formula, symmetry, method, remark, result
SmBiB2O6, #2, r2SCAN, without LO-TO splitting, maximum zone-center phonon frequency (no LO-TO splitting) 1162 cm⁻¹
ScGeTe3, #148, HSE06, -, calculated band gap E_g 1.13 eV